Ba(PF6)F (No. 2), holes by HSE06 + spin-orbit coupling => highest power factor over relaxation time (300 K) 13 ×10¹⁰ W/(m K² s), highest power factor over relaxation time (600 K) 15 ×10¹⁰ W/(m K² s), highest power factor over relaxation time (900 K) 16 ×10¹⁰ W/(m K² s)
Ti(IO3)4 (titanium(IV) iodate) (No. 2) by r2SCAN+rVV10 => computed band gap 2.76 eV